DFT results

Formula & Space group & System & Method & Remark & Result \\
\hline
La2Sc2In2O & I4/mmm & - & SevenNet-l3i5 (machine-learned potential) & without LO-TO splitting & maximum zone-center phonon frequency (no LO-TO splitting) 294 cm⁻¹ \\
Fe1 Mn1 Re1 Ta4 W1 & Pmm2 & - & DFT-HSE06 & - & total magnetic moment per atom 0.25 μB per atom \\
A15 Ta3Au & Pm-3n & -1.2% uniaxial strain along [110] & EAM (force field) & - & strain energy per atom 0.959 meV per atom; applied uniaxial stress (σ > 0 for tension) -1.352 GPa \\
Fe1 Hf3 Ir2 & P4/mmm & -2.4% biaxial strain in the (001) plane & SOGGA & doubtful & density of states within about 0.2 eV of the Fermi energy 0.883 states/eV per atom \\
F6 Li2 V1 & P-31m & - & BLYP & - & cell volume per atom 10.8 Å³ per atom \\
anti-K2NiF4-type Ca4Bi2O & - & +3% biaxial strain in the (100) plane & DFT-r2SCAN & - & CBM effective mass 0.25 m0 \\
HfNi6Sb & P4/mmm & - & N12 & - & density of states within about 0.2 eV of the Fermi energy 0.468 states/eV per atom \\
SrLu2HfO6 & R-3 & -2% biaxial strain in the (0001) plane & DFT-HSE06 & - & strain perpendicular to the (0001) plane 1.206 % \\